DFT-HSE06 run on ScMoO2 (C2/c) finished: computed E_gap = 0.00 eV
DFT-HSE06 run on monoclinic Cr2ScNa3S6 (C2/m) finished: computed E_gap = 2.67 eV
DFT-HSE06 run on rhombohedral cobalt(II) hexafluorosilicate (CoSiF6) (R-3) finished: computed E_gap = 5.31 eV
DFT-HSE06 run on hexagonal Ra2NO6H3 (P-62m) finished: computed E_gap = 4.32 eV
DFT-r2SCAN run on orthorhombic Al4ZnNi2La (Immm) finished: computed E_gap = 0.00 eV
r2SCAN+U run on triclinic Fe3YBa4O12 (P-1) finished: computed E_gap = 0.57 eV
DFT-r2SCAN run on orthorhombic Rh3Y2Si5 (Ibam) finished: computed E_gap = 0.00 eV; vs measured: band gap = 0 eV (a metal, no gap)
DFT-r2SCAN run on cubic ZnAuNiTi (F-43m) finished: computed E_gap = 0.00 eV
r2SCAN+rVV10 run on monoclinic PaCs2S3 (C2/m) finished: computed E_gap = 0.81 eV
DFT-HSE06 run on NaVTcS3 (P-1) finished: computed E_gap = 0.90 eV
DFT-HSE06 run on PtGeTe (Pmn21) finished: computed E_gap = 0.00 eV
DFT-HSE06 run on tetragonal Hg2SiTe4 (I-42m) finished: computed E_gap = 1.46 eV
DFT-HSE06 run on La2ZnPtO6 (R-3) finished: computed E_gap = 3.45 eV
DFT-r2SCAN run on tetragonal Fe3CrTa4 (P4/mmm) finished: computed E_gap = 0.00 eV
DFT-HSE06 run on monoclinic BeEuKF6 (P2_1/m) finished: computed E_gap = 5.41 eV
DFT-HSE06 run on triclinic C8H8Cl2CuNO2 (P-1) finished: computed E_gap = 2.88 eV
DFT-HSE06 run on orthorhombic CrCoMgS4 (Imma) finished: computed E_gap = 1.94 eV
DFT-HSE06 run on monoclinic KCsSiTeS2 (C2/m) finished: computed E_gap = 2.88 eV
r2SCAN+rVV10 run on rhombohedral K4RbCs3Br8 (R-3m) finished: computed E_gap = 4.86 eV
DFT-HSE06 run on Co2PtNb4Se12 (C2/m) finished: computed E_gap = 0.00 eV
DFT-HSE06 run on triclinic Sr2BaGe3S9 (P-1) finished: computed E_gap = 3.39 eV
DFT-HSE06 run on monoclinic Sn2NpK3Se6 (C2/m) finished: computed E_gap = 0.00 eV
DFT-HSE06 run on rhombohedral SnIn2Br6 (R3) finished: computed E_gap = 2.69 eV
DFT-HSE06 run on triclinic VNa6F12 (P-1) finished: computed E_gap = 2.46 eV